formula & symmetry & method & position of the reflectivity dip [nm] & reflectance R(λ_dip) [%] \\
\hline
hexagonal Ti₃Mn₃Ge₂Si & P6̄2m & r2SCAN & 510 & 44 \\
tetragonal Sc₅GeS₄ & I4/m & r2SCAN & 720 & 19 \\
orthorhombic Ca₂GaSi₃ & Imm2 & r2SCAN & 530 & 39 \\
orthorhombic NiSnSe₄ & Imma & r2SCAN & 490 & 30 \\
cubic Pd₃CrS₄ & P4̄3m & r2SCAN & 580 & 32 \\
cubic ScHfPtCu & F4̄3m & r2SCAN & 410 & 26 \\
cubic CaNi₄Sb₁₂ & Im3̄ & r2SCAN & 440 & 56 \\
cubic BaPd₃S₄ & Pm3̄n & r2SCAN & 650 & 38 \\
Ti4Cu3Au & P4mm & r2SCAN & 430 & 46 \\
Ta₂AlC MAX phase & - & r2SCAN & 480 & 40 \\
monoclinic Y₄AuAsTe₂ & P2/m & r2SCAN+rVV10 & 670 & 22 \\
hexagonal Sc₃NiCu₂Zn₃ & P6̄2m & r2SCAN & 670 & 52 \\
tetragonal Sc₃Rh₂ & P4/mmm & r2SCAN & 400 & 31 \\
hexagonal ZrPdAg & P6₃/mmc & r2SCAN & 480 & 34 \\
monoclinic Mg₃NiSi₃ & C2/m & r2SCAN & 610 & 43 \\
cubic ZrNi₂Zn & Fm3̄m & r2SCAN & 740 & 36 \\
tetragonal ScRhAu₂ & I4̄m2 & r2SCAN & 520 & 47 \\
cubic Pd₃CdH & Pm3̄m & r2SCAN & 600 & 51 \\
tetragonal SrTaIr₂Al & I4̄m2 & r2SCAN & 510 & 41 \\
LaMgPdZn2 & Imm2 & r2SCAN & 400 & 47 \\
tetragonal RuAg₂Zn₅ & I4/mmm & r2SCAN & 520 & 44 \\
tetragonal La₂PtCu₃Ge₄ & P4̄m2 & r2SCAN & 620 & 49 \\
hexagonal Bi₂Ta₃Se₆ & P6₃/mcm & r2SCAN+rVV10 & 480 & 34 \\
BaCaSi2 & Pmc21 & r2SCAN & 520 & 34 \\
YB & R-3m & r2SCAN+rVV10 & 400 & 29 \\
tetragonal La₂MgNi₄Sb₃ & P4̄m2 & r2SCAN & 400 & 34 \\
RhIn6Bi2 & P-62m & r2SCAN+rVV10 & 420 & 65 \\
Cu2SiTe4 & P-42m & r2SCAN+rVV10 & 610 & 17 \\
monoclinic FrPdTe & C2/m & r2SCAN+rVV10 & 540 & 15 \\
orthorhombic BaPF & Cmcm & r2SCAN & 480 & 10 \\
orthorhombic Mg₃AuZn₂ & Cmmm & r2SCAN & 410 & 75 \\
cubic Pd₆Ag₂S & Fm3̄m & r2SCAN & 530 & 41 \\